Simulation summary

rVV10 gives CdI2-type MgI2 (P-3m1) a theoretical minimum direct energy gap of 3.273 eV. GGA-PBEsol predicts that the (100) surface of tetragonal BaPbO3 (I4/mcm) (6.0 Å film) has a theoretical minimum direct energy gap of 0.903 eV.